First-principles data

[DFT-LDA] Cd3Mg2S4Se (space group #44), ε_biax = +1.5% in the (001) plane, all other strains zero: computed E_g^dir = 1.345 eV
[PBE0] Hg6S2Se5Zn (space group #160), at the lattice parameters of Cd6ZnS2Se5: computed E_g^dir = 0.677 eV
[LDA+U] CdZn3Se3Te (space group Pmm2), +2.4% uniaxial strain along [010], other dimensions held: computed E_g^dir = 0.615 eV
[rVV10] C3IN (space group #11), at the lattice parameters of C3BrN: computed E_g^dir = 2.574 eV
[DFT-LDA] Mg4SSe3 (space group #221), under an applied pressure of 6 GPa: computed E_g^dir = 1.962 eV
[HSE06 hybrid DFT] beryllium monosulfide (space group #136), uniaxial strain ∥ [001]: -0.5%: computed E_g^dir = 5.019 eV
[DFT-LDA] gallium sesquioxide (space group #160), at the lattice parameters of Al2O3: computed E_g^dir = 3.141 eV; vs observed: unstrained Ga2O3 (β, C2/m): smallest direct gap = 4.9 eV (ARPES)
[HSE06 hybrid DFT] Al3B2As5 (space group Imm2), +1.5% biaxial strain in the (100) plane: computed E_g^dir = 1.481 eV, elastic strain energy = 6.034 meV/atom, average of the two in-plane principal stresses (tension taken as positive) = 3.346 GPa
[vdW-DF] wurtzite cadmium(II) selenide (space group #186), (10-10) in-plane biaxial strain of +1%: computed E_g^dir = 0.476 eV; vs observed: unstrained CdSe (hexagonal, P63mc): band gap = 1.74 eV
[DFT (PBEsol)] GaK2Se6Tl (space group #8): computed E_g^dir = 0.257 eV
[r2SCAN meta-GGA] As5BGa4 (space group #119): computed E_g^dir = 0.792 eV
[PBEsol0] MgHg3S4 (space group P3m1), +2.25% shear strain between [1-100] and [0001]: computed E_g^dir = 1.556 eV